Calculations on a surface Hf atom (bonded to 5 O, and to 2 F of the adsorbate; 0.8 Å below the adsorbate-free surface's top heavy atom) beside reacted WF6 (split into F5W (on Hf and O) and F (on Hf)) on bare m-HfO2(-111) surface (coverage 0.76 per nm²) with r²SCAN on r²SCAN+rVV10 geometries (remark: other products may be lower) yield a Bader charge of Hf (ground state) of 2.71 e and a Bader charge of Hf (with the core hole, counting its charge) of 2.86 e.